[HSE] 4H-carborundum, (O_C–V_C) defect complex, 4H polytype, charge +1, spin 1/2, on the hexagonal site of C and the quasi-cubic site of C, about Cs symmetry, nucleus: C with 4 Si at 1.86 to 1.90 Å, 1.89 Å from the atom with the most spin, mean of 2 alike: principal ¹³C hyperfine value (smallest in size) = 4.65 MHz, principal ¹³C hyperfine value (middle in size) = 5.09 MHz, principal ¹³C hyperfine value (largest in size) = 10.7 MHz, core-polarization part of the isotropic ¹³C hyperfine coupling = -1.56 MHz
[HSE] carbon (C) (space group Fd-3m, no. 227), (C_i–H_i) defect complex, charge 0, spin 1/2, about Cs symmetry, nucleus: C with 4 C at 1.42 to 1.61 Å, 1.42 Å from the atom with the most spin: principal ¹³C hyperfine value (smallest in size) = -23.7 MHz, principal ¹³C hyperfine value (middle in size) = -26.0 MHz, principal ¹³C hyperfine value (largest in size) = -29.2 MHz, core-polarization part of the isotropic ¹³C hyperfine coupling = 3.45 MHz